{"formula": "Ir5 P1 Zr1", "sg": "#123", "xc": "DFT-r2SCAN", "EFG tensor eigenvalue V_zz for Zr [×10²¹ V/m²]": -1.86, "(V_xx − V_yy)/V_zz at the Zr site": 0.00, "Zr quadrupolar coupling constant C_Q (absolute value) [MHz]": 7.93, "highest Zr NQR frequency [MHz]": 2.38, "EFG tensor eigenvalue V_zz for P [×10²¹ V/m²]": 1.92, "(V_xx − V_yy)/V_zz at the P site": 0.00}
{"formula": "Ge1 Se6 Si2", "sg": "#15", "xc": "r2SCAN+rVV10", "C46 [GPa]": 5.2}
{"formula": "Cl6 Na1 Pb1 Sc1", "sg": "#163", "xc": "r2SCAN+rVV10", "electron effective mass [m_0]": 26.00}
{"formula": "Hf1 La3 S8 Tl3", "sg": "#166", "xc": "r2SCAN+rVV10", "calculated minimum vertical gap between the valence and conduction bands [eV]": 1.58, "calculated band gap in the presence of spin-orbit coupling [eV]": 1.56}
{"formula": "CuHfSnS3", "sg": "Pmma", "xc": "r2SCAN+rVV10", "nearest-neighbour Cu–S distance [Å]": 2.28, "nearest-neighbour Hf–S distance [Å]": 2.54, "nearest-neighbour Sn–S distance [Å]": 2.74}
{"formula": "TbTl", "sg": "Pm-3m", "xc": "DFT-r2SCAN", "reflectivity at 450 nm [%]": 62, "reflectivity at 550 nm [%]": 64, "reflectivity at 633 nm [%]": 62, "reflectivity at 650 nm [%]": 63}
{"formula": "As4 Ba2 Pd3 Sc1", "sg": "#115", "xc": "DFT-r2SCAN", "400–700 nm absorption cross section per volume of a sphere in water in the small-particle limit [μm²/μm³]": 15, "700–1350 nm absorption cross section per volume of a sphere in water in the small-particle limit [μm²/μm³]": 11}
{"formula": "B1 Mo1 Ti1", "sg": "#63", "xc": "DFT-r2SCAN", "dip position in the reflection spectrum [nm]": 390, "R at the reflectance dip [%]": 49}
{"formula": "I7 Te1 Zr3", "sg": "#156", "xc": "r2SCAN+rVV10", "depth of the opposite-spin VBM below the overall VBM [eV]": 1.13, "opposite-spin conduction band edge above the CBM [eV]": 0.38}
{"formula": "MgZnSi2O6", "sg": "Pbca", "xc": "DFT-r2SCAN", "average volume of magnesium atoms by Bader partitioning [Å3]": 4.7, "average volume of zinc atoms by Bader partitioning [Å3]": 10.2, "average volume of silicon atoms by Bader partitioning [Å3]": 2.8, "average volume of oxygen atoms by Bader partitioning [Å3]": 14.6}
{"formula": "Ag2Ga6Al", "sg": "P-6m2", "xc": "DFT-r2SCAN", "atomic volume [Å^3/atom]": 17}
{"formula": "Ge4 Pt1 Sr2 Zn3", "sg": "#115", "xc": "DFT-r2SCAN", "Sr 4d partial density of states at the Fermi level per eV per Sr atom": 0.28, "Pt 5d partial density of states at the Fermi level per eV per Pt atom": 0.38, "Zn 3d partial density of states at the Fermi level per eV per Zn atom": 0.014, "Ge 4s partial density of states at the Fermi level per eV per Ge atom": 0.042, "Ge 4p partial density of states at the Fermi level per eV per Ge atom": 0.38}